DFT results

otherwise H-saturated Si(110) surface, band of the rock of SiH2 bonded to Ge and Si (mixed with the rock of SiH3 bonded to Si; one mode per cell) at the reacting site after the step Si2H6(g) → Si2H5* + H* (at two bonded surface atoms (bare Ge and bare Ge)), in-plane cell area of 1.3 nm² by rev-vdW-DF2 (remark: not checked against measurements; the product may have lower forms; less sure, as it couples to atoms that were held) → I_IR per cell (E ⊥ surface) 0.5 km/mol
hydroxylated α-cristobalite SiO₂(101) (single silanols, 4.9 OH/nm²), band of the bend of OH bonded to Ge (the lower in wavenumber of 2 such; one mode per cell) at the reacting site after the step Ge-O-H* + Hf(NMe2)4 → Ge-O-Hf(NMe2)3* + HNMe2 (earlier: GeCl4 binds at O-H and loses Cl as HCl, then H2O replaces the grafted group's Cl with OH, releasing HCl (three times)), in-plane cell area of 1.6 nm² by rev-vdW-DF2 (remark: not checked against measurements; the product may have lower forms) → I_IR per cell (E ⊥ surface) 1.5 km/mol